Within DFT-r2SCAN, polar o-ZrO2 with 3.12% of the cations replaced by Ce (stress-free, one quasi-random Zr31CeO64 cell, lowest unconstrained path found for polarization reversal in 32 formula units) (remark: not checked against measurements) is found to have an energy barrier to polarisation reversal, ΔEb of 35.3 meV per formula unit.

wurtzite AlN with 16.7% In on the cation sublattice ((0001) film at +3% biaxial strain, one quasi-random Al40In8N48 cell, lowest unconstrained path found for polarization reversal in 48 formula units) was studied in HSE06 on r2SCAN+rVV10 geometries (remark: not checked against measurements), where its energy barrier to polarisation reversal, ΔEb equals 77.6 meV per formula unit.

wurtzite AlN with 33.3% Lu on the cation sublattice ((0001) film at -1% biaxial strain, one quasi-random Al32Lu16N48 cell, lowest unconstrained path found for polarization reversal in 48 formula units) was studied in DFT (LDA) (remark: not checked against measurements), where its energy barrier to polarisation reversal, ΔEb equals 56.6 meV per formula unit.

Within r2SCAN+rVV10, wurtzite Al0.67Sc0.33N with 2.08% Lu on the cation sublattice (stress-free, one quasi-random Al31Sc16LuN48 cell, uniform polarization reversal through the layered hexagonal structure) (remark: not checked against measurements) is found to have an energy barrier to polarisation reversal, ΔEb of 80.2 meV per formula unit, a ΔE(reversed − initial), same dopant site occupancy of 2.8 meV per formula unit and a spontaneous polarisation along c, taken as half the switched charge of 108.8 μC/cm2.

Within DFT-r2SCAN, polar orthorhombic (Pca21) HfO2 with Al on 6.25% of the cation sites and compensating vacancies on 1.56% of the O sites ((001) film at +1% biaxial strain, one quasi-random Hf30Al2O63 cell, lowest unconstrained path found for polarization reversal in 32 formula units) (remark: not checked against measurements) is found to have an energy barrier to polarisation reversal, ΔEb of 35.7 meV per formula unit.

wurtzite AlN with 33.3% Ga on the cation sublattice (stress-free, one quasi-random Al32Ga16N48 cell, lowest unconstrained path found for polarization reversal in 48 formula units) was studied in r2SCAN+rVV10 (remark: not checked against measurements), where its energy barrier to polarisation reversal, ΔEb equals 103.2 meV per formula unit.

polar orthorhombic (Pca21) ZrO2 with Gd on 6.25% of the cation sites and compensating vacancies on 1.56% of the O sites ((111) film at +1% biaxial strain, one quasi-random Zr30Gd2O63 cell, uniform polarization reversal with the polar and spacer layers swapping roles) was studied in DFT (LDA) (remark: not checked against measurements), where its energy barrier to polarisation reversal, ΔEb equals 13.1 meV per formula unit, its ΔE(reversed − initial), same dopant site occupancy equals 3.9 meV per formula unit and its spontaneous polarisation along c, taken as half the switched charge equals 46.4 μC/cm2.

wurtzite AlN with 16.7% Gd on the cation sublattice ((0001) film at +1% biaxial strain, one quasi-random Al40Gd8N48 cell, uniform polarization reversal through the layered hexagonal structure) was studied in DFT-PBEsol (remark: not checked against measurements), where its energy barrier to polarisation reversal, ΔEb equals 325.4 meV per formula unit and its ΔE(reversed − initial), same dopant site occupancy equals 5.3 meV per formula unit.

Within DFT-PBEsol, polar orthorhombic (Pca21) ZrO2 with Sr on 3.12% of the cation sites and compensating vacancies on 1.56% of the O sites ((001) film at -2% biaxial strain, one quasi-random Zr31SrO63 cell, uniform polarization reversal with the polar and spacer layers swapping roles) (remark: not checked against measurements) is found to have an energy barrier to polarisation reversal, ΔEb of 48.4 meV per formula unit, a ΔE(reversed − initial), same dopant site occupancy of 26.4 meV per formula unit and a spontaneous polarisation along c, taken as half the switched charge of 55.4 μC/cm2.

polar o-Hf0.5Zr0.5O2 co-doped on the cation sublattice with Al (12.5%) and Nb (12.5%) (stress-free, one quasi-random Hf12Zr12Al4Nb4O64 cell, uniform polarization reversal with the polar and spacer layers swapping roles) was studied in DFT-PBEsol (remark: not checked against measurements), where its energy barrier to polarisation reversal, ΔEb equals 29.7 meV per formula unit, its ΔE(reversed − initial), same dopant site occupancy equals 9.1 meV per formula unit and its spontaneous polarisation along c, taken as half the switched charge equals 39.9 μC/cm2.

Within DFT-r2SCAN, polar orthorhombic (Pca21) Hf0.5Zr0.5O2 with Sc on 6.25% of the cation sites and compensating vacancies on 1.56% of the O sites ((111) film at +1% biaxial strain, one quasi-random Hf15Zr15Sc2O63 cell, lowest unconstrained path found for polarization reversal in 32 formula units) (remark: not checked against measurements) is found to have an energy barrier to polarisation reversal, ΔEb of 40.3 meV per formula unit.

Within r2SCAN+rVV10, wurtzite AlN with Ca on 4.17% of the cation sites and Ta on 2.08% of the cation sites (stress-free, one quasi-random Al45Ca2TaN48 cell, lowest unconstrained path found for polarization reversal in 48 formula units) (remark: not checked against measurements) is found to have an energy barrier to polarisation reversal, ΔEb of 86.3 meV per formula unit.

Within HSE06 on r2SCAN+rVV10 geometries, polar orthorhombic (Pca21) ZrO2 with Mg on 3.12% of the cation sites and compensating vacancies on 1.56% of the O sites ((111) film at 0% biaxial strain, one quasi-random Zr31MgO63 cell, uniform polarization reversal with the polar and spacer layers swapping roles) (remark: not checked against measurements) is found to have an energy barrier to polarisation reversal, ΔEb of 40.6 meV per formula unit.

Within DFT-PBEsol, wurtzite GaN with 8.33% La on the cation sublattice ((0001) film at +2% biaxial strain, one quasi-random Ga44La4N48 cell, uniform polarization reversal through the layered hexagonal structure) (remark: not checked against measurements) is found to have an energy barrier to polarisation reversal, ΔEb of 405.9 meV per formula unit, a ΔE(reversed − initial), same dopant site occupancy of 1.2 meV per formula unit and a spontaneous polarisation along c, taken as half the switched charge of 118.2 μC/cm2.

Within HSE06 on r2SCAN+rVV10 geometries, the polar o-phase of ZrO2 (Pca2_1) with Ge substituting 3.12% of the cations and 1.56% of the O sites left vacant without charge compensation (stress-free, one quasi-random Zr31GeO63 cell, uniform polarization reversal through the tetragonal structure) (remark: not checked against measurements) is found to have an energy barrier to polarisation reversal, ΔEb of 32.4 meV per formula unit.

Within DFT (LDA), polar o-ZrO2 co-doped on the cation sublattice with Y (3.12%) and Nb (3.12%) (stress-free, one quasi-random Zr30YNbO64 cell, uniform polarization reversal with oxygen crossing the cation planes, through Pbcm) (remark: not checked against measurements) is found to have an energy barrier to polarisation reversal, ΔEb of 129.5 meV per formula unit, a ΔE(reversed − initial), same dopant site occupancy of 0.1 meV per formula unit and a spontaneous polarisation along c, taken as half the switched charge of 66.2 μC/cm2.

polar orthorhombic (Pca21) HfO2 with Ce on 6.25% of the cation sites ((001) film at -2% biaxial strain, one quasi-random Hf30Ce2O64 cell, lowest unconstrained path found for polarization reversal in 32 formula units) was studied in HSE06 on r2SCAN+rVV10 geometries (remark: not checked against measurements; the path passes a structure below both polar states), where its energy barrier to polarisation reversal, ΔEb equals 38.4 meV per formula unit.

Within DFT-r2SCAN, HfO2 in the polar orthorhombic phase (space group Pca2_1, No. 29) with uncompensated V_O on 1.56% of O sites ((001) film at -2% biaxial strain, Hf32O63 cell, uniform polarization reversal with the polar and spacer layers swapping roles) (remark: not checked against measurements) is found to have an energy barrier to polarisation reversal, ΔEb of 85.8 meV per formula unit, a ΔE(reversed − initial), same dopant site occupancy of 6.5 meV per formula unit and a spontaneous polarisation along c, taken as half the switched charge of 59.0 μC/cm2.

Within DFT (LDA), cation–anion codoped Pca2₁ HfO2 (V on 6.25% of cation sites, N on 3.12% of anion sites) (stress-free, one quasi-random Hf30V2O62N2 cell, uniform polarization reversal with the polar and spacer layers swapping roles) (remark: not checked against measurements) is found to have an energy barrier to polarisation reversal, ΔEb of 102.8 meV per formula unit, a ΔE(reversed − initial), same dopant site occupancy of 20.5 meV per formula unit and a spontaneous polarisation along c, taken as half the switched charge of 54.0 μC/cm2.

polar o-phase HfO2 with Ce replacing 12.5% of the cations plane by plane, in adjacent cation planes normal to its b axis (stress-free, Hf28Ce4O64 cell, uniform polarization reversal with oxygen crossing the cation planes, through Pbcm) was studied in DFT-PBEsol (remark: not checked against measurements), where its energy barrier to polarisation reversal, ΔEb equals 162.0 meV per formula unit, its ΔE(reversed − initial), same dopant site occupancy equals -0.2 meV per formula unit and its spontaneous polarisation along c, taken as half the switched charge equals 72.2 μC/cm2.

Within r2SCAN+rVV10, magnesium- and hafnium-codoped wurtzite Al0.67Sc0.33N, with 8.33% and 8.33% of cation sites occupied, respectively (stress-free, one quasi-random Al24Sc16Hf4Mg4N48 cell, uniform polarization reversal through the layered hexagonal structure) (remark: not checked against measurements) is found to have an energy barrier to polarisation reversal, ΔEb of 25.9 meV per formula unit, a ΔE(reversed − initial), same dopant site occupancy of 3.5 meV per formula unit and a spontaneous polarisation along c, taken as half the switched charge of 86.9 μC/cm2.

Within DFT-r2SCAN, cation–anion codoped Pca2₁ HfO2 (Ta on 3.12% of cation sites, N on 1.56% of anion sites) (stress-free, one quasi-random Hf31TaO63N cell, uniform polarization reversal with oxygen crossing the cation planes, through Pbcm) (remark: not checked against measurements) is found to have an energy barrier to polarisation reversal, ΔEb of 175.9 meV per formula unit, a ΔE(reversed − initial), same dopant site occupancy of 3.6 meV per formula unit and a spontaneous polarisation along c, taken as half the switched charge of 69.2 μC/cm2.

Within r2SCAN+rVV10, Gd,Sc-codoped polar orthorhombic (Pca2_1) ZrO2 with Gd on 6.25% and Sc on 6.25% of the cation sites and compensating vacancies on 3.12% of the O sites (stress-free, one quasi-random Zr28Gd2Sc2O62 cell, uniform polarization reversal with the polar and spacer layers swapping roles) (remark: not checked against measurements; a more distorted form of the stress-free polar phase is lower) is found to have an energy barrier to polarisation reversal, ΔEb of 19.1 meV per formula unit, a ΔE(reversed − initial), same dopant site occupancy of 14.8 meV per formula unit and a spontaneous polarisation along c, taken as half the switched charge of 41.4 μC/cm2.

polar orthorhombic (Pca21) Hf0.5Zr0.5O2 with Al on 6.25% of the cation sites, compensating vacancies on 1.56% of the O sites and uncompensated vacancies on 3.12% of the O sites (stress-free, one quasi-random Hf15Zr15Al2O61 cell, uniform polarization reversal through the tetragonal structure) was studied in HSE06 on r2SCAN+rVV10 geometries (remark: not checked against measurements), where its energy barrier to polarisation reversal, ΔEb equals 63.5 meV per formula unit.

Within HSE06 on r2SCAN+rVV10 geometries, calcium- and hafnium-codoped wurtzite GaN, with 12.5% and 12.5% of cation sites occupied, respectively (stress-free, one quasi-random Ga36Ca6Hf6N48 cell, uniform polarization reversal through the layered hexagonal structure) (remark: not checked against measurements) is found to have an energy barrier to polarisation reversal, ΔEb of 285.7 meV per formula unit.

polar o-ZrO2 with 18.8% of the cations replaced by Ti (stress-free, one quasi-random Zr26Ti6O64 cell, uniform polarization reversal with the polar and spacer layers swapping roles) was studied in r2SCAN+rVV10 (remark: not checked against measurements; another path to the same state is lower), where its energy barrier to polarisation reversal, ΔEb equals 42.3 meV per formula unit.

Within r2SCAN+rVV10, polar orthorhombic (Pca21) Hf0.5Zr0.5O2 with Y on 6.25% of the cation sites and compensating vacancies on 1.56% of the O sites ((001) film at 0% biaxial strain, one quasi-random Hf15Zr15Y2O63 cell, uniform polarization reversal with oxygen crossing the cation planes, through Pbcm) (remark: not checked against measurements) is found to have an energy barrier to polarisation reversal, ΔEb of 149.7 meV per formula unit, a ΔE(reversed − initial), same dopant site occupancy of 3.5 meV per formula unit and a spontaneous polarisation along c, taken as half the switched charge of 66.7 μC/cm2.

wurtzite Al0.75Sc0.25N with Hf on 6.25% of the cation sites and compensating vacancies on 2.08% of the cation sites (stress-free, one quasi-random Al32Sc12Hf3N48 cell, uniform polarization reversal through the layered hexagonal structure) was studied in r2SCAN+rVV10 (remark: not checked against measurements), where its energy barrier to polarisation reversal, ΔEb equals 84.8 meV per formula unit, its ΔE(reversed − initial), same dopant site occupancy equals 9.5 meV per formula unit and its spontaneous polarisation along c, taken as half the switched charge equals 101.7 μC/cm2.

zinc- and silicon-codoped wurtzite AlN, with 4.17% and 4.17% of cation sites occupied, respectively (stress-free, one quasi-random Al44Zn2Si2N48 cell, uniform polarization reversal through the layered hexagonal structure) was studied in DFT (LDA) (remark: not checked against measurements), where its energy barrier to polarisation reversal, ΔEb equals 218.0 meV per formula unit, its ΔE(reversed − initial), same dopant site occupancy equals 0.7 meV per formula unit and its spontaneous polarisation along c, taken as half the switched charge equals 137.1 μC/cm2.

Within DFT-PBEsol, wurtzite AlN with Zn on 8.33% of the cation sites and V on 4.17% of the cation sites (stress-free, one quasi-random Al42Zn4V2N48 cell, lowest unconstrained path found for polarization reversal in 48 formula units) (remark: not checked against measurements) is found to have an energy barrier to polarisation reversal, ΔEb of 85.3 meV per formula unit.

polar orthorhombic (Pca21) Hf0.5Zr0.5O2 with Mg on 3.12% of the cation sites and compensating vacancies on 1.56% of the O sites ((001) film at -3% biaxial strain, one quasi-random Zr16Hf15MgO63 cell, uniform polarization reversal through the tetragonal structure) was studied in DFT-r2SCAN (remark: not checked against measurements), where its energy barrier to polarisation reversal, ΔEb equals 54.1 meV per formula unit, its ΔE(reversed − initial), same dopant site occupancy equals 14.2 meV per formula unit and its spontaneous polarisation along c, taken as half the switched charge equals 57.4 μC/cm2.

polar orthorhombic (Pca21) HfO2 with Sr on 3.12% of the cation sites and compensating vacancies on 1.56% of the O sites ((111) film at +3% biaxial strain, one quasi-random Hf31SrO63 cell, lowest unconstrained path found for polarization reversal in 32 formula units) was studied in r2SCAN+rVV10 (remark: not checked against measurements; the path passes a structure below both polar states), where its energy barrier to polarisation reversal, ΔEb equals 20.9 meV per formula unit.